Heusler Co2GaV, (110) face, 6.0 Å film | DFT (PBEsol) (remark: doubtful: the k-mesh, or the interpolation on it, may be too coarse) | maximum site-projected spin moment 0.166 Bohr magnetons
cesium chromium telluride (Cs4CrTe4) [I-42m], (110) face, 5.3 Å film | DFT (r2SCAN) | maximum site-projected spin moment 2.856 Bohr magnetons
cadmium iron oxide (CdFe2O4) [I4_1/amd] | PBEsol+SOC | maximum site-projected spin moment 3.740 Bohr magnetons | magnitude of the largest atomic orbital magnetic moment 0.033 Bohr magnetons
trirutile O6Ta2V, (100) face, 4.8 Å film | DFT (r2SCAN) (remark: not the ground state) | maximum site-projected spin moment 2.202 Bohr magnetons
barium ruthenium iron oxide (Ba2RuFeO6) [Fm-3m], S replacing O, 1 in 24 | hybrid DFT (HSE06) (remark: not the ground state) | maximum site-projected spin moment 4.152 Bohr magnetons
MnFe3Co intermetallic [Cmmm] | HISS | maximum site-projected spin moment 3.647 Bohr magnetons
Al9Ga15PS11Se12 [P31m] | TM (remark: doubtful) | maximum site-projected spin moment 0.024 Bohr magnetons
SrPuO4 [R-3m] | SOGGA | maximum site-projected spin moment 2.483 Bohr magnetons
CaV4O10 [Pm] | HSE12s | maximum site-projected spin moment 0.792 Bohr magnetons
GeMn2O4, (010)-cut slab, about 14 Å thick, with Zn for the outermost Mn | HISS | maximum site-projected spin moment 4.363 Bohr magnetons
silver ruthenium bromide (Ag2RuBr6) [R-3], atomically thin sheet, 2 layers | HSE06+D3(BJ) | maximum site-projected spin moment 1.619 Bohr magnetons
BaLuNiO5Yb [Imm2] | DFT (r2SCAN) (remark: 4f moments left out) | maximum site-projected spin moment 1.641 Bohr magnetons | alloy formation enthalpy from the Immm parent compounds BaYb2NiO5 and BaLu2NiO5 -0.043 meV atom⁻¹
GdNbO4 [C2/c] | DFT (r2SCAN) | maximum site-projected spin moment 6.934 Bohr magnetons
Ge2MoO6 [C2/c], (001) face, 10.6 Å film | DFT (PBEsol) | maximum site-projected spin moment 0.487 Bohr magnetons
manganese platinum sulfide (MnPtS4) [P2/m] | hybrid DFT (HSE06) | maximum site-projected spin moment 3.498 Bohr magnetons
scandium nickel aluminum oxide (ScNiAlO4) [Imma] | r²SCAN+rVV10 (remark: not the ground state) | maximum site-projected spin moment 1.665 Bohr magnetons